DFT results

Calculations on a (100) film of Ca2Pd2Bi (about 8 Å thick (on the ordered crystal's own axes), with Mg for the outermost Ca) with PBEsol (remark: doubtful) yield a density of electronic states g(E) within roughly 0.2 eV on either side of the Fermi level of 0.366 states/eV per atom.

Calculations on C15 NbCr2 (space group Fd-3m) with LDA yield a density of electronic states g(E) within roughly 0.4 eV on either side of the Fermi level of 1.150 states/eV per atom.

With PBEsol, we obtain for Nb incorporated on the Hf sublattice in Hf₄Co₇Ge₆ (space group No. 229) (site fraction 1/8) a substitutional energy of 1.14 eV.

Calculations on neutral Mo on the Zr site in HfZrMoN₃ (space group No. 186) (48-atom host supercell) with PBEsol yield a density of electronic states g(E) within roughly 0.4 eV on either side of the Fermi level of 0.468 states/eV per atom.

With HSEsol, we obtain for the (100) surface of NaH3ZnO3 (space group P42bc) (10.7 Å film) a theoretical direct band gap of 4.328 eV.

With HSE06, we obtain for a two-dimensional structure of scandium(III) selenide (Sc₂Se₃) an electron affinity of 4.63 eV.

With vdW-DF2, we obtain for a neutral Pd-on-Ag antisite in Pd2AgZn (space group Fm-3m) (32-atom cell) a density of electronic states g(E) within roughly 0.4 eV on either side of the Fermi level of 0.295 states/eV per atom.

With r2SCAN, we obtain for Co3Al4 (space group C2/m) an atomic volume of 12.6 Å³/atom.